{"compound": "Cu10 In1 Sn1", "space_group": "C2/m, no. 12", "system": "under biaxial strain of -0.8% in the (010) plane", "method": "LDA", "average DOS within approximately ±0.4 eV of the Fermi level [states/eV per atom]": 0.276}
{"compound": "TaNbW2Mo8", "space_group": "P-1", "system": "+2.4% biaxial strain in the (100) plane", "method": "PBEsol", "average DOS within approximately ±0.4 eV of the Fermi level [states/eV per atom]": 0.518, "mean in-plane stress σ∥ (positive = tensile) [GPa]": 9.750}
{"compound": "Cu2 O3 Sr1", "space_group": "Pmmn, no. 59", "system": "uniaxially strained by -0.5% along [001]", "method": "HSE12s", "average DOS within approximately ±0.4 eV of the Fermi level [states/eV per atom]": 0.239, "strain-induced change in total energy [meV per atom]": 0.116, "uniaxial stress (+ tensile, − compressive) [GPa]": -0.530}
{"compound": "Fe6 Mo1 Si4 W1", "space_group": "I4/mmm, no. 139", "method": "PBEsol", "average DOS within approximately ±0.4 eV of the Fermi level [states/eV per atom]": 0.620, "GH [GPa]": 152.4, "modulus of elasticity (Hill average) [GPa]": 387.7, "maximum zone-centre phonon frequency ω_max of the modelled cell [cm-1]": 437.8, "WFe3Si2–MoFe3Si2 mixing energy (P4/mmm endmembers as reference) [meV per atom]": -0.594, "Hill-averaged Poisson ratio": 0.272}
{"compound": "TiSn3S6Te2", "space_group": "P3m1", "system": "-4.5% uniaxial strain along [11-20]", "method": "HSE06+D3(BJ)", "average DOS within approximately ±0.4 eV of the Fermi level [states/eV per atom]": 0.183, "strain-induced change in total energy [meV per atom]": 16.78, "uniaxial stress (+ tensile, − compressive) [GPa]": -5.434}
{"compound": "Ir1 Nb3", "space_group": "Pm-3n, no. 223", "method": "r2SCAN", "average DOS within approximately ±0.4 eV of the Fermi level [states/eV per atom]": 0.678, "GH [GPa]": 111.6, "modulus of elasticity (Hill average) [GPa]": 289.1, "elastic stiffness coefficient c11 [GPa]": 451.3, "elastic stiffness coefficient c12 [GPa]": 127.7, "elastic stiffness coefficient c44 [GPa]": 86.64}
{"compound": "Al6 Co4 Mo1 W1", "space_group": "I4/mmm, no. 139", "system": "lattice parameters set to Ti6MoWCo4 values", "method": "LDA", "average DOS within approximately ±0.4 eV of the Fermi level [states/eV per atom]": 0.793, "near-EF spin polarization [%]": 0.71, "max. atomic spin moment ms [μB]": 0.374}
{"compound": "Mo2 Te6 Ti1", "space_group": "R-3, no. 148", "method": "rVV10", "average DOS within approximately ±0.4 eV of the Fermi level [states/eV per atom]": 0.627}
{"compound": "Fe1 Ni1 Pt2", "space_group": "Cmmm, no. 65", "method": "PBEsol+SOC", "average DOS within approximately ±0.4 eV of the Fermi level [states/eV per atom]": 1.011, "max. atomic spin moment ms [μB]": 3.135, "largest orbital moment magnitude on any atom [μB]": 0.086}
{"compound": "Ag2 Cd1 Zn1", "space_group": "C2/m, no. 12", "method": "r2SCAN+SOC", "average DOS within approximately ±0.4 eV of the Fermi level [states/eV per atom]": 0.243}
{"compound": "In4GaBSb6", "space_group": "C222", "method": "SOGGA11", "average DOS within approximately ±0.4 eV of the Fermi level [states/eV per atom]": 0.115}
{"compound": "MgMoSe4", "space_group": "P2/c", "method": "LAK", "average DOS within approximately ±0.4 eV of the Fermi level [states/eV per atom]": 0.331}
{"compound": "C1 Sc1 Y1", "space_group": "P2/m, no. 10", "method": "HSE12s", "average DOS within approximately ±0.4 eV of the Fermi level [states/eV per atom]": 0.500, "Y2C–Sc2C mixing energy (R-3m endmembers as reference) [meV per atom]": 27.39}
{"compound": "Co1 Fe2 Si1", "space_group": "C2/m, no. 12", "method": "LDA", "average DOS within approximately ±0.4 eV of the Fermi level [states/eV per atom]": 1.157, "near-EF spin polarization [%]": -41.17, "max. atomic spin moment ms [μB]": 2.040}
{"compound": "Ba2 Ge3 Mn4 Pb1", "space_group": "Amm2, no. 38", "method": "PBEsol", "average DOS within approximately ±0.4 eV of the Fermi level [states/eV per atom]": 0.641, "near-EF spin polarization [%]": -25.25, "GH [GPa]": 30.51, "modulus of elasticity (Hill average) [GPa]": 77.48, "maximum zone-centre phonon frequency ω_max of the modelled cell [cm-1]": 283.2, "max. atomic spin moment ms [μB]": 2.207}
{"compound": "Ir2 O8 Ta1 V1", "space_group": "Immm, no. 71", "system": "under biaxial strain of +1% in the (001) plane", "method": "optB88-vdW", "average DOS within approximately ±0.4 eV of the Fermi level [states/eV per atom]": 0.403, "near-EF spin polarization [%]": 29.82, "max. atomic spin moment ms [μB]": 1.112}